Calculated properties

With r²SCAN+rVV10, we obtain for one Ar atom in amorphous HfAl2O5 (at one cell's bottleneck, in a ring of 4 Al, 1 Hf and 5 O atoms, centred 1.89 Å from the nearest atom of the undisturbed glass, closest contact Ar to Al 2.35 Å) (remark: a learned potential made the glass; bonds of the glass change; one of the path's saddles is unconfirmed, so the barrier may be too low) a hop distance over the barrier of 3.5 Å, a Δr_max of the glass atoms (initial to final state of the jump) of 0.8 Å, a migration energy Em for that individual jump from its shallower side, computed with coarser settings of 0.58 eV and an energy barrier for that single jump from its lower-energy side at coarser settings of 2.83 eV.

Calculations on chlorine trapped by the silicon vacancy in IrSi [Pnma, #62] (Cl adjacent to 6 Ir and 2 Si, including the cost of creating the Si vacancy, relative to gas-phase Cl2 and pure silicon) with PBEsol on rescaled r²SCAN geometries (remark: not checked against measurements) yield a dissolution energy neglecting zero-point vibrations of 3.75 eV and a heat of solution with the ZPE correction calculated in r2SCAN of 3.77 eV.